DFT results

Calculations on ZnZrCSe in P3m1 with DFT (PBE) yield a formation energy per atom of 0.0 eV per atom.